Hf2Ge in I4/mcm, Mn substituting for Ge, 1 in 8 by SCAN+rVV10 => density of states within about 0.4 eV of the Fermi level 0.638 states/eV per atom, spin polarisation near the Fermi level -3.95 %, net spin moment of the cell 3.695 μB, largest spin moment on one atom 2.971 μB
FeRhCoGa in F-43m by HISS => computed band gap 0.00 eV
La5B2N4O2 in P-1, neutral B vacancy, 26-atom cell by HSE06 hybrid DFT => density of states within about 0.4 eV of the Fermi level 0.138 states/eV per atom
Ca2PdAu3In2 in P3m1, no. 156, Sr on the Ca site (14-fold site), 1 out of 8 by GGA-PBEsol => substitution energy 0.33 eV